C in Fd-3m, no. 227, under a constant hydrostatic pressure of 4 GPa, in shear on (111) along [11-2], other stresses relaxed, stress and strain counted from the hydrostatic state
functional: r2SCAN
volume change (at 21% shear strain): 1.0 %
volume change (at 24.5% shear strain): 1.3 %
volume change (at 28% shear strain): 1.5 %
volume change (at 31.5% shear strain): 2.0 %
volume change (at 33.2% shear strain): 2.3 %

Al in Fm-3m, no. 225, in tension along [100], other stresses relaxed
functional: r2SCAN
volume change (at 1% tensile strain): 0.4 %
volume change (at 2.5% tensile strain): 1.0 %
volume change (at 5% tensile strain): 2.2 %
volume change (at 7.5% tensile strain): 3.5 %
volume change (at 10% tensile strain): 4.9 %
volume change (at 12.5% tensile strain): 6.5 %

cobalt silicide CoSi2 in Fm-3m, no. 225, fluorite-type structure, in shear on (111) along [-1-12], other stresses relaxed
functional: r2SCAN
remark: past the first instability in r2SCAN
volume change (at 35% shear strain): -0.8 %
volume change (at 38.5% shear strain): -0.8 %
volume change (at 42% shear strain): -1.2 %

SiO2 in P3121, α-quartz structure, in compression along [0001], other stresses relaxed
functional: r2SCAN
remark: past the first instability in r2SCAN
volume change (at 14% compressive strain): -4.6 %
volume change (at 16% compressive strain): -4.4 %
volume change (at 18% compressive strain): -4.1 %
volume change (at 19% compressive strain): -3.8 %
volume change (at 20% compressive strain): -3.6 %
volume change (at 22% compressive strain): -3.5 %